Computed values

| compound | symmetry | case | theory | result |
|---|---|---|---|---|
| ordered ZrSn0.5Ge0.5O4 | I-42m, No. 121 | - | DFT-r2SCAN | bulk modulus B0 216 GPa |
| Ti2ZrCN2(11-20) surface | P3m1, No. 156 | 4.6-Å-thick slab | DFT (LDA) | electronic DOS in a window of about ±0.2 eV centered on the Fermi energy 0.369 states/eV per atom |
| ordered Zn0.5Cd0.5S | P-4m2, No. 115 | - | PET-OMAD-S+D3(BJ) (machine-learned potential) | bulk modulus B0 73 GPa |
| ordered WSi0.5Ge0.5 | Pmm2, No. 25 | neutral Si-site vacancy, 32 atoms per supercell, pure elements as reference | MACE-MPA-0 (machine-learned potential) | defect formation energy 2.47 eV |